DFT results

bare C54-phase TiSi2(001), surface Ti atom (bonded to 8 Si, and to S of the adsorbate; level with the adsorbate-free surface's top heavy atom) beside intact adsorbed MeSH, surface coverage 0.64 nm⁻² | PBEsol ΔSCF on r2SCAN+rVV10 geometries (remark: its lab check passed, but had no case like this; the thin slab distorts; the surface is metastable, as it has a lower form; its calibration, in a metal, may not carry over) | Ti 2p3/2 binding energy (referenced to the Fermi level, calibrated to one measured line) 453.83 eV
amorphous mixed oxide of indium, gallium and zinc in the atomic proportions 1:2:1, O atom (bonded to 3 Ga; to 1 In and 2 Ga without the defect; 2.85 Å from the defect) at interstitial H (charge -1; as a hydroxyl; nearest metals Zn at 2.3 Å, Ga at 2.4 Å, Zn at 2.9 Å, In at 2.9 Å and Ga at 3.0 Å) | LAK on r2SCAN geometries (remark: such values missed their lab check; a learned potential made the glass; metals trap two of the electrons, and in HSE06 such forms are almost never as stable as charge +1; includes a lasting rearrangement of the glass) | ¹⁷O QCC (C_Q) 5.10 MHz
Al3V (space group I4/mmm, #139), Cl interstitial defect, Al3Ti-type structure | RPBE (remark: not checked against measurements; a host atom left its site as it relaxed) | formation energy relative to the most stable Cl site in the extreme Al-rich limit, where a native defect has zero formation energy 3.85 eV | formation energy relative to the most stable Cl site in the extreme V-rich limit, where a native defect has zero formation energy 2.39 eV | defect formation energy relative to the lowest-energy Cl site, with chemical potentials halfway between their extremes 2.81 eV
bare Mo(110), tricarbonyl(trimethylenemethane)ruthenium adsorbed on a full inhibitor layer of acetic acid (bound by AcOH → C2H3O* + O* + ½ H2; 3.9 per nm²), less one molecule per cell,, 1.54 nm² cell | optB88-vdW//r2SCAN+rVV10 (remark: not checked against measurements; it binds more strongly between the inhibitors) | energy of molecular adsorption, with negative values meaning bound -0.49 eV
the reaction SiHN(C(CH3)(NCH3))(CH3)* → SiN(C(CH3)(NCH3))(CH3)* + H* on Ni-terminated δ-Ni2Si(100) (axes b < a < c) | r2SCAN+rVV10//rev-vdW-DF2 (remark: the same calculation in rev-vdW-DF2 missed its lab check; the surface itself rearranges) | forward activation barrier from the adsorbed reactant 0.33 eV
isolated slab with 8 metal-atom layers built from bulk ferroelectric Pca21 Hf0.5Zr0.5O2 in the (111) orientation, polar axis: c, ordering: alternate Hf and Zr planes, adsorbate loading per face: 4 H2O per 45 Å² | r2SCAN+rVV10 (remark: not checked against measurements; includes the effect of the field from its faces' net charge) | excess normal force per unit width per face along the 7.14 Å cell edge (positive in tension) -1.78 N/m | half the slab's total excess 2D stress perpendicular to the 7.14 Å lattice vector (tensile positive) -0.79 N/m | absolute off-diagonal in-plane component of the excess stress tensor per face, with one axis along the 7.14 Å cell edge 0.33 N/m
the gas-phase ion-pair formation e⁻ + BMe2(OiPr) → BMe2⁺ + OiPr⁻ + e⁻ | ωB97M-V//ωB97X-D3(BJ) (remark: not checked against measurements) | thermochemical threshold at 0 K 10.08 eV
amorphous In-Ga-Zn oxide (In:Ga:Zn = 1:1:2), In atom (neighbours O at 2.11, 2.16, 2.20, 2.25, 2.25 and 2.26 Å; nearest metal Zn at 3.03 Å; 4.66 Å from the defect) at an O vacancy (charge +1; the missing O was bonded to 1 In, 1 Ga and 2 Zn; nearest metals Ga at 1.7 Å, Zn at 2.2 Å, In at 2.4 Å, Zn at 2.9 Å and Ga at 3.2 Å) | LAK on r2SCAN geometries (remark: a learned potential made the glass; this form is never the stable one in HSE06) | atomic s spin population ρs in the PAW sphere 0.001 electrons | α minus β p-electron population in the atom's PAW sphere 0.002 electrons | d component of the site-projected spin magnetisation (PAW sphere) 0.001 electrons
clean Cu(111) surface, reaction C6H6 → C6H5* + H* (by C-H scission), 10 Pa gas pressure, 0.88 nm² cell | transition-state theory on rev-vdW-DF2//r2SCAN+rVV10 (remark: this method missed its lab check on sticking probabilities; assumes that the H is carried off) | log10(net TOF / s⁻¹) at 150 °C, without competing reactions -10.2 | log10(net TOF / s⁻¹) at 250 °C, without competing reactions -7.9 | log10(net TOF / s⁻¹) at 350 °C, without competing reactions -6.3 | log10(net TOF / s⁻¹) at 450 °C, without competing reactions -5.1
bare Ru(0001) surface, ordered monolayer of the alkyne C14H26 (R-C≡CH → RCC* + ½ H2, R = dodecyl), coverage 3.97 molecules nm⁻², 1 per surface cell | rev-vdW-DF2 (remark: this kind of calculation missed its lab check; such tilts were far too large) | tail tilt angle θ from the surface normal 47 degrees
gaseous C2H8ClNOSi (SMILES C[N+]1(C)O[SiH2-]1Cl), from the crystal with space group P-1, 2 formula units per primitive cell | rev-vdW-DF2 | permanent electric dipole moment (μ) 4.14 D | minimum harmonic wave number 89 cm^-1 | mean distance between bonded silicon and chlorine atoms 2.079 Å | mean distance between bonded silicon and oxygen atoms 1.681 Å | mean distance between bonded silicon and nitrogen atoms 2.223 Å
the reaction Al(CH3)2Cl2* → Al(CH3)2Cl* + Cl* on Al-terminated γ-TiAl(110) | rev-vdW-DF2 (remark: this method puts whole depositions too far uphill) | ΔE_rxn (species adsorbed separately) -0.02 eV
interstitial O2 in amorphous Ga-Zn-O (Ga:Zn = 1:1), at a void-edge site hosting molecular O2 (S = 1) at q = 0, neither O coordinated to a metal | r²SCAN (remark: a learned potential made the glass; not checked against measurements, and a related check on crystals missed; one site in one model) | U_eff 0.32 eV
gaseous TiHF2⁻, triplet, anion of: difluorohydridotitanium | ωB97M-V//ωB97X-D3(BJ) (remark: the singlet is spin-contaminated, so the true gap may differ much) | S–T gap E_singlet − E_triplet (without ZPVE) 0.17 eV
gas-phase dissociative electron attachment e⁻ + BMe2(StBu) → BMe2⁻ + StBu | ωB97M-V//ωB97X-D3(BJ) (remark: not checked against measurements) | thermochemical threshold at 0 K 4.49 eV
a-Hf2Si2O5N2, reaction Si-N + NH3 → Si-NH2 + H-N of one molecule with one Si-N bond, single representative site, d(Si–N) = 1.69 Å, attacked Si coordination: 2 O + 2 N, leaving N coordination: 3 Si, ∠Si–N–Si = 120° and 151° to the breaking bond | transition-state theory on r2SCAN+rVV10 (remark: not checked against measurements; a learned potential made the glass; other bonds change too; may be several orders of magnitude too high; the search is unsure in glasses with a metal; the attacked bond doesn't fully break; no tunnelling or back reaction) | decadic logarithm of the rate in s⁻¹, normalised per bond, with the dissolved molecules in equilibrium with 1 bar of gas at 25 °C -51.4